compound; space group; system; method; remark; result
perovskite CaTiO3:Na,Nb (1 Na_Ca + 1 Nb_Ti per 8 f.u.); -; single stress-free SQS cell, P1, axes apc ≤ bpc ≤ cpc; r2SCAN+rVV10; "this method missed its lab check; the perovskite cell's tilts and polarity may come from its cation order; the cell is polar, so this may be a frozen ferroelectric's response; its force constants are noisier than usual"; "frequency of the soft mode polarized along a 100 cm-1; ω_soft (E ∥ b) 60 cm-1; soft-mode frequency along the c axis 98 cm-1; soft-mode share of the a-axis lattice permittivity 0.35; fraction of the b-axis ionic permittivity due to the soft mode 0.63; fraction of the c-axis ionic permittivity due to the soft mode 0.11"
initially bare Si0.5Ge0.5(100), with buckled dimers (p(2×2)), after adsorbing 13.1 O per nm²; -; removal of one surface atom as SiO(g), 1.23 nm² cell; HSE06//r2SCAN+rVV10; "not checked against measurements; a rebuilt layer, which a real surface needn't reach; an upper bound; one random arrangement of the alloy"; removal energy of the most easily removed site found, with surface species providing any ligands 5.08 eV
amorphous Ga-Zn oxide (Ga:Zn = 5:1); -; "O atom (bonded to 3 Ga; 3.24 Å from the defect) at interstitial H (charge -1; as a hydroxyl; nearest metals Ga at 2.4 Å, Ga at 2.5 Å, Ga at 2.5 Å, Ga at 2.7 Å and Ga at 2.9 Å)"; HSE06 on r2SCAN geometries; "such values missed their lab check; a learned potential made the glass; metals trap two of the electrons; includes a lasting rearrangement of the glass"; ¹⁷O quadrupolar coupling constant C_Q 4.24 MHz
HfC; Fm-3m, No. 225; stretched along [100], otherwise unconstrained; r2SCAN meta-GGA; past the first instability in r2SCAN; "relative change in volume ΔV/V0 under 10% tensile strain 6.8 %; relative change in volume ΔV/V0 under 12.5% tensile strain 8.7 %; relative change in volume ΔV/V0 under 15% tensile strain 10.6 %; relative change in volume ΔV/V0 under 17.5% tensile strain 12.4 %; relative change in volume ΔV/V0 under 20% tensile strain 14.4 %; relative change in volume ΔV/V0 under 22.5% tensile strain 16.4 %"
surface reaction Rh(CH2CHCH2)3(ads) + H(ads) → Rh(CH2CHCH2)2(ads) + CH3CHCH2(ads) on Rh(100); -; -; RPBE//rev-vdW-DF2; "this method puts whole depositions too far uphill; a bond is so stretched that an adsorbate may be little more than its pieces"; energy of reaction with all species adsorbed separately -0.59 eV
amorphous indium zinc oxide with an atomic In:Zn ratio of 1:1; -; O atom (bonded to 3 In at 2.10 to 2.16 Å), undefected host, quenched structure no. 6; LAK on r2SCAN geometries; "such values missed their lab check; a learned potential made the glass"; ¹⁷O quadrupolar coupling constant C_Q 2.11 MHz
amorphous 1:2:1 indium-gallium-zinc oxide; -; "O atom (bonded to 1 In, 1 Ga and 1 Zn; 3.30 Å from the defect) at interstitial H (charge -1; as H on metal; nearest metals Ga at 1.6 Å, Zn at 2.1 Å, In at 2.8 Å, Zn at 3.0 Å and Zn at 3.2 Å)"; LAK on r2SCAN geometries; "such values missed their lab check; a learned potential made the glass; usually not the lowest form at this charge"; ¹⁷O quadrupolar coupling constant C_Q 4.07 MHz
bare NiSi(010), in the setting Pnma, whose b is the shortest axis; -; recoil ejection of Si from the surface, kick 25° from the outward normal at a random open azimuth to the Si atom, which has 4 Si-Ni and 1 Si-Si bonds to the surface and lies 0.01 Å below the highest atom, 1.13 nm² cell at 0 K; PBEsol on r2SCAN geometries; not checked against measurements; energy cost of removing a neutral silicon atom with all atomic positions fixed 6.63 eV